DFT results

Crystal	System	Functional	Remark	Result
the gas-phase dissociation IrCp(CO)(py)⁺ → Ir(CO)(py)⁺ + Cp	py: pyridine	ωB97M-V//ωB97X-D3(BJ)	not checked against measurements	energy of dissociation at 0 K 4.18 eV
gaseous La(iPrCp)2	name: bis(isopropylcyclopentadienyl)lanthanum	ωB97M-V//ωB97X-D3(BJ)	a ground state's spin is unsure; spin-contaminated; not a one-electron transition, so may not be a spectrum's first strong band	change in anion energy upon geometry optimization from the neutral structure -0.10 eV